Simulation summary

(La, Al) co-substituted perovskite SrTiO3 (1 La on Sr sites and 1 Al on Ti sites per 4 formula units), lowest in energy of the configurations sampled, (001) film biaxially strained by -3%, P2 structure, pseudocubic setting a ≤ b by PBEsol on r2SCAN+rVV10 geometries (remark: this method missed its lab check; for one orientation of the dopants) => optical dielectric constant along the a axis 5.69, high-frequency relative permittivity ε_∞ in the b direction 5.83, clamped-ion dielectric constant in the c direction 5.60